{"formula": "bare Ir(111)", "case": "C atom (bonded to H and 2 C, and to Ir of the surface; one of 3 alike) of intact adsorbed pyridine, coverage 0.98 per nm²", "xc": "PBEsol ΔSCF on r2SCAN+rVV10 geometries", "remark": "not checked against measurements", "core-level C 1s binding-energy shift (relative to C bonded to H and 2 C in gaseous pyridine, a mean over 3 such atoms, after adding the adsorbate-free surface's work function) [eV]": -0.91}